{"formula": "monoclinic ZrSn3S7Se", "sg": "Pm", "case": "2D sheet, 2-layer", "xc": "DFT-LDA", "calculated lowest direct band-gap energy E_dir [eV]": 0.655}
{"formula": "NaInSi2O6", "sg": "C2/c", "case": "(001) surface, 10.3 Å film", "xc": "r2SCAN meta-GGA", "CBM depth below vacuum [eV]": 4.18}
{"formula": "Ba3Pd3Cu", "case": "(001) film, about 15 Å thick (on the ordered crystal's own axes)", "xc": "r2SCAN meta-GGA", "density of electronic states g(E) within roughly 0.2 eV on either side of the Fermi level [states/eV per atom]": 0.318}
{"formula": "rhombohedral CsLaSTe(11-20) surface", "sg": "R3m", "case": "8.9 Å thick film", "xc": "optB88-vdW", "remark": "doubtful: it includes the strain energy of another functional's geometry", "γ_surf [J m-2]": 0.55}
{"formula": "triclinic Cs3RbLi4Si2O8", "sg": "P1", "xc": "HSE06 hybrid DFT", "calculated band gap [eV]": 5.76}
{"formula": "monoclinic GeSi5(001) surface", "sg": "P21/m", "case": "H-capped slab of thickness 9.5 Å", "xc": "r2SCAN meta-GGA", "ionization potential (IP) [eV]": 4.89}
{"formula": "tetragonal NaAlSi", "sg": "P4/nmm", "case": "neutral V_Na center, calculated in a cell of 24 atoms", "xc": "r2SCAN meta-GGA", "remark": "doubtful", "density of electronic states g(E) within roughly 0.4 eV on either side of the Fermi level [states/eV per atom]": 0.159}
{"formula": "Ga2Al2N3P", "sg": "Cmm2", "xc": "HSE06 hybrid DFT", "a-axis lattice constant [angstrom]": 6.608, "b [angstrom]": 6.699, "cell length c [angstrom]": 4.683}
{"formula": "orthorhombic SrLaCo(100) surface", "sg": "Cmcm", "case": "5.9 Å thick film", "xc": "HSE06 hybrid DFT", "remark": "doubtful: it includes the strain energy of another functional's geometry", "γ_surf [J m-2]": 0.33}
{"formula": "orthorhombic CuGeO3", "xc": "N12", "remark": "not the ground state; doubtful", "maximum local spin moment [Bohr magnetons]": 0.035}
{"formula": "orthorhombic Cd2Zn3O5", "sg": "Imm2", "case": "Ag_Cd center, 1/6 substitution", "xc": "r2SCAN+D4", "net μ_spin per cell [Bohr magnetons]": 1, "maximum local spin moment [Bohr magnetons]": 0.315}
{"formula": "monoclinic YAgS2", "sg": "P2/m", "case": "Cd_Ag center, 1/8 substitution", "xc": "GGA-PBEsol", "ΔE_sub [eV]": 0.61}
{"formula": "hexagonal Cu6AlSn", "sg": "P-6m2", "xc": "DFT-LDA", "density of electronic states g(E) within roughly 0.4 eV on either side of the Fermi level [states/eV per atom]": 0.292}
{"formula": "trigonal Ag3ZnAl6", "sg": "P-3m1", "case": "neutral Ag_Zn center, calculated in a cell of 40 atoms", "xc": "r2SCAN meta-GGA", "density of electronic states g(E) within roughly 0.4 eV on either side of the Fermi level [states/eV per atom]": 0.301}
{"formula": "TaRhCoZn", "sg": "I-4m2", "case": "neutral Ta vacancy, 32-atom cell", "xc": "r2SCAN meta-GGA", "density of electronic states g(E) within roughly 0.4 eV on either side of the Fermi level [states/eV per atom]": 0.497}
{"formula": "orthorhombic Hf3ZrMo2Ge4", "sg": "Amm2", "xc": "GGA-PBEsol", "E_f [eV per atom]": -0.70}
{"formula": "monoclinic In6GaSn2(100) surface", "sg": "C2/m", "case": "6.2 Å thick film", "xc": "HSE06 hybrid DFT", "remark": "doubtful: it includes the strain energy of another functional's geometry", "γ_surf [J m-2]": 0.39}
{"formula": "wolframite-type MgWO4", "case": "Sc_Mg center, 1/4 substitution", "xc": "r2SCAN+rVV10", "ΔE_sub [eV]": -1.05}
{"formula": "monoclinic Ca3PbAg4Bi4", "sg": "Cm", "xc": "GGA-PBEsol", "density of electronic states g(E) within roughly 0.4 eV on either side of the Fermi level [states/eV per atom]": 0.136, "alloy formation enthalpy from the P63mc parent compounds CaAgBi and PbAgBi [meV atom⁻¹]": 9.499}
{"formula": "triclinic Rb2Mn3O4", "sg": "P-1", "case": "Zn_Mn center (site 2 of 2), 1/12 substitution", "xc": "r2SCAN meta-GGA", "remark": "not the ground state", "calculated largest eigenvalue gap in the neighborhood of the Fermi level [eV]": 0.275, "calculated energy gap between occupied and unoccupied states [eV]": 0.275}
{"formula": "AgSn4Se5", "sg": "I4/m", "case": "(110) surface, 19.6 Å film", "xc": "r2SCAN meta-GGA", "WF [eV]": 4.68}
{"formula": "monoclinic Hf3ZrS2Se6", "sg": "Pm", "case": "2D sheet, 1-layer slab", "xc": "mTASK", "calculated lowest direct band-gap energy E_dir [eV]": 1.569}
{"formula": "hexagonal Ti2SnN", "sg": "P63/mmc", "case": "neutral V_N center, calculated in a cell of 32 atoms", "xc": "AM05", "density of electronic states g(E) within roughly 0.4 eV on either side of the Fermi level [states/eV per atom]": 0.698}
{"formula": "CoNiSi4", "sg": "Pmmn", "xc": "r2SCAN meta-GGA", "density of electronic states g(E) within roughly 0.4 eV on either side of the Fermi level [states/eV per atom]": 0.182}